Computed values

Formula & Space group & Theory & Remark & Result & observed \\
\hline
Nb2Mo2O11 & C2 & r2SCAN+rVV10 & - & magnetic moment 0.0 μB/atom & - \\
olivine-type Ca2GeO4 & - & DFT-HSE06 & - & calculated least direct gap 5.56 eV; density 3.54 g/cm³; energy above competing phases -44 meV/atom & density = 3.53 g/cm³ (γ, olivine type) \\
trigonal La2CI2 & P-3m1 & r2SCAN+D4 & - & formation energy -1.1 eV/atom & - \\
rhombohedral Ba2CuAsF2 & R3m & DFT-HSE06 & - & calculated band gap 1.1 eV & - \\
rhombohedral ScHfI6 & R-3 & r2SCAN+rVV10 & - & spin polarisation of the current, negative for the minority spin 0.0 %; root-mean-square Fermi velocity 5.50 10⁵ m/s; lowest plasma frequency of any direction 0.23 eV; resistivity times mean free path 92.6 10⁻¹⁶ Ω m²; resistivity times mean free path, along the best axis 31.3 10⁻¹⁶ Ω m²; highest plasma frequency 2.94 eV & - \\
monoclinic Li2ZnSe2 & P2/m & r2SCAN+rVV10 & without LO-TO splitting & highest zone-center phonon 393 cm-1 & - \\
tetragonal HfNbMo4 & P4/mmm & DFT-PBEsol & - & phonon-limited resistivity at 300 K along the best direction 4.81 μΩ cm; ratio of the highest to the lowest resistivity by direction 2.07; phonon-limited resistivity at 77 K by Ziman's formula 0.73 μΩ cm; rise of the phonon-limited resistivity with temperature at 300 K 0.374 % per K; Drude lifetime of the electrons at 300 K 19.7 fs; plasma energy in PBEsol 6.53 eV & - \\
Sr3Mn4Hg2P6 & C2/m & r2SCAN+rVV10 & - & volume 22 Å³/atom & - \\
rhombohedral AgNbO3 & R3c & DFT-r2SCAN & - & formation energy -2.1 eV/atom & - \\
KAuSe & Cmcm & DFT-r2SCAN & - & electronic permittivity 4.85 & - \\
cubic AgTe3 & Im-3m & DFT-r2SCAN & - & magnetic moment 0.0 μB/atom & - \\
orthorhombic YB3O6 & Pca2_1 & r2SCAN+rVV10 & - & formation energy -3.0 eV/atom & - \\
cubic Cs2Pb2O3 & I2_13 & an optimally tuned hybrid with spin-orbit coupling & - & calculated band gap 2.3 eV & - \\
rhombohedral TlLaO2 & R3m & DFT-r2SCAN & - & formation energy -2.4 eV/atom & - \\
KNa2PO4 & I-42m & r2SCAN+rVV10, for its lowest face & - & surface energy 0.57 J/m²; ionisation energy of the face 4.37 eV & - \\
hexagonal AgBa2PF2 & P6_3/mmc & BEEF-vdW & - & formation energy -2.4 eV/atom & - \\
cubic Mo7Mn & Im-3m & phonons alone in PBEsol, with the spins held in order, at 300 K & - & phonon-limited resistivity at 300 K 9.74 μΩ cm; phonon-limited mean free path of electrons at 300 K 9.6 nm & - \\
double perovskite Cs2NaScCl6 & Fm-3m & DD-r2SCANH with spin-orbit coupling & - & calculated band gap 7.5 eV & - \\
monoclinic As2O3 & Pc & r2SCAN+rVV10 & - & density 4.08 g/cm³; energy above competing phases 13 meV/atom; cohesive energy 4.22 eV/atom & As2O3 (cubic, Fd-3m): density = 3.87 g/cm³; As2O3 (phase not stated): cohesive energy = 4.16 eV per atom (heats of formation) \\
rhombohedral Sn5P3F2 & R-3m & DFT-r2SCAN & - & formation energy -0.6 eV/atom & - \\
NaSnP & R3m & r2SCAN, of the electrons alone, at long wavelengths & - & birefringence 0.676; refractive index 2.998 & - \\
monoclinic Y2Nb3Ge4 & P2_1/c & DFT-r2SCAN & - & magnetic moment 0.0 μB/atom & - \\
orthorhombic ZnGeClF3 & Pmn2_1 & r2SCAN+D4 & - & density 3.39 g/cm³; energy above competing phases 72 meV/atom & - \\
tetragonal PbCuSeF & P4/nmm & r2SCAN+rVV10 & - & formation energy -1.2 eV/atom & - \\